Simulation summary

| Compound | Space group | Theory | Result |
|---|---|---|---|
| cadmium monochloride (CdCl) | C2/m, monoclinic | r2SCAN+rVV10 | cell volume per atom 25.5 Å³/atom |
| K22Si10O21 | P1, triclinic | r2SCAN | magnetic moment per atom 0.00 μB/atom |
| Mg3WO6 | R3, rhombohedral | HSE06 | theoretical Eg (direct) 5.02 eV |
| AgHCO3 | P-1, triclinic | r2SCAN+D4 | volumetric mass density 4.43 g/cm3; E_hull (compound itself excluded from the hull) -13 meV atom⁻¹ |